First-principles data

formula; space group; system; experiment; method; calculated Eg [eV]
ordered MgS0.4Se0.6; #119; -; -; HSE06; 3.70
CdAl13Co2; #38; (001) biaxial strain, ε = -1%; -; WC; 0.00
CsCl; #221; (110) biaxial strain, ε = -3%; unstrained CsCl (Pm-3m): band gap = 8.3 eV; GW (G₀W₀@LDA); 7.56
Al8Cu2NiTi; #89; (110) biaxial strain, ε = +2.4%; -; TPSS; 0.00
rock salt AgCl; #225; -; band gap = 3.27 eV (indirect); PBE; 0.92
In4N3Sb; #156; -; -; HSE06+D3(BJ)-ATM; 0.00
ordered Sn0.5Ge0.5O; #129; (001) biaxial strain, ε = +1.5%; -; LDA; 0.69
WMoIrAg; Pmm2; -; -; PBE; 0.00